DFT results

surface step H₂* → 2 H* over mixed Ni/Si-terminated NiSi(111) carrying 6.9 Cl per nm², supercell area of 1.16 nm²
functional: optB88-vdW//rev-vdW-DF2
remark: the same calculation in rev-vdW-DF2 missed its lab check on clean surfaces' barriers; DFT didn't follow the whole path; it binds differently on the clean surface
energy of the transition state less that on the clean surface, both relative to the gas: 0.44 eV

bixbyite indium oxide in Ia-3, #206, zinc at the indium position adjacent to titanium at the indium position, lowest-energy structure taken separately for each charge
functional: DFT-HSE06
remark: not checked against measurements
lowest principal value of the elastic dipole (positive if it expands the crystal) (charge 0): -14.1 eV
middle principal value of the elastic dipole (positive if it expands the crystal) (charge 0): -9.0 eV
highest principal value of the elastic dipole (positive if it expands the crystal) (charge 0): -8.8 eV

polar Pca2₁ phase of Hf₀.₇₅Zr₀.₂₅O₂ with 3.12 cat.% Ca and compensating vacancies on 1.56% of O sites, no applied stress, one SQS realization with cell contents Hf₂₃Zr₈CaO₆₃
functional: r²SCAN+rVV10
volume per cation site: 33.47 Å³
mean polar displacement of the anions from their fluorite sites: 0.277 Å

second intermediate in the aqueous cleavage of the Si-O bond of SiH(OSiH3)2-OSiH3 (a cluster model of hydrogen silsesquioxane) by HF2⁻, 3 further explicit waters, etchant at 1 mol/L, associative path; at this point: adduct
functional: B3LYP-D4/C-PCM
Si-O distance (bond to the leaving group): 1.668 Å
Si-F distance (new bond): 1.723 Å
angle between the new bond and the bond to the leaving group: 93 degrees

adsorbed Ir(acac)(CO)₂ → adsorbed Ir(acac)(CO) + adsorbed CO on Ir(111) pre-covered by C₂H₅ at 5.0 nm⁻², 1.61 nm² cell, acac: acetylacetonate
functional: optB88-vdW//rev-vdW-DF2
remark: the same calculation in rev-vdW-DF2 missed its lab check on clean surfaces' barriers
activation barrier from the adsorbed reactant: 0.20 eV
energy of the transition state relative to the gas-phase reactant: -1.21 eV
energy of the transition state less that on the clean surface, both relative to the gas: 1.34 eV

aqueous conversion of [MoO(C3H2O4)(H2O)3] (distorted octahedral, singlet, ligand bound by 2 carboxyl O) to [MoO(C3H2O4)(H2O)2] (square pyramidal, singlet, ligand bound by 2 carboxyl O), balanced by liquid water; ligand, in any protonation state: malonate
functional: ωB97M-V/SMD//B3LYP-D4 with no outer waters
remark: not checked against measurements
standard Gibbs energy change at 25 °C: 6.6 kJ/mol

β-Ga2O3 in C2/m, Pb on Ga's site, charge 0, spin 1/2, on the Ga site with 6 O at a mean 2.00 Å, about Cs symmetry, nucleus: Ga with 4 O at 1.81 to 1.85 Å, 3.44 Å from the atom with the most spin, mean of 2 alike
functional: DFT-HSE06
remark: this charge is never the stable one
quadrupole coupling eQVzz/h of ⁶⁹Ga: 22.8 MHz
field-gradient asymmetry η: 0.75
net spin on the atom (in its Voronoi cell): 0.004 electrons
net s spin on the atom (in its PAW sphere): 0.001 electrons
net p spin on the atom (in its PAW sphere): 0.001 electrons
net d spin on the atom (in its PAW sphere): 0.001 electrons

non-defective Si-O bond near the interface of a HfO₂/SiO₂ bilayer on Si(110), 1.0 Å into the amorphous SiO2 from interface 1, the upper (110) face of Si against SiO2, total charge 0, reaction: among the atoms of Si-O + HF, a step that breaks O-H and F-H and forms O-H, Si-F, O-Hf and Si-F
functional: DFT-r2SCAN
remark: one path at one site in one model; a more direct path may be much lower; not checked against measurements
energy of the transition state relative to the neutral site alone and HF in the gas: 0.78 eV

a-InGaZnO₄ terminated by OH at an areal density of 6.9 nm⁻², band of the Ga-O stretch of OH bonded to Ga and In (one mode per cell) at the reacting site after the step O-MoO2Cl* + H2O → O-MoO2(OH)* + HCl (earlier: MoO2Cl2 binds at O-H and loses Cl as HCl), 1.2 nm² surface cell
functional: r²SCAN+rVV10
remark: such values missed their lab check in r2SCAN+rVV10; one small patch, and a learned potential made the glass; the product may have lower forms
harmonic wavenumber: 533 cm-1
harmonic wavenumber with D in place of H: 523 cm-1

hydroxylated m-ZrO₂(001) with 7.5 bridging OH groups per nm², reaction O-H* + Ta(NMe2)5 → O-Ta(NMe2)4* + HNMe2 (first ligand exchange), 1.07 nm² supercell
functional: r²SCAN+rVV10
remark: crowded by its periodic images
zero-point correction to the activation barrier (from the adsorbed state): -0.05 eV
zero-point correction to the transition-state energy (relative to the separated reactants): -0.05 eV

MgO in Fm-3m, Os on Mg's site, net spin 3 μB at charge +3 and 2 μB at charge +2
functional: DD-r²SCAN
remark: such values missed their lab check
vertical emission energy if radiative (electron capture at charge +3): 5.02 eV
vertical photoionization energy (electron release from charge +2): 7.43 eV
vertical emission energy if radiative (hole capture at charge +2): 1.19 eV
vertical photoionization energy (hole release from charge +3): 3.60 eV

N-on-O substitutional center near the interface of SiO₂ with the polar basal planes of 4H-SiC, 0.9 Å into a-SiO₂ from interface 1, SiO₂/4H-SiC(0001) (Si face), 2 Si neighbors
functional: DFT-HSE06
remark: one site in one model; one charge is only metastable; its rebonding leaves an atom further out short of a bond; this method missed its lab check
transition level above valence band of 4H-SiC (+1/0): -0.04 eV
transition level below conduction band of 4H-SiC (+1/0): 3.17 eV
transition level above valence band of amorphous SiO2 (+1/0): 2.18 eV
transition level below conduction band of amorphous SiO2 (+1/0): 5.29 eV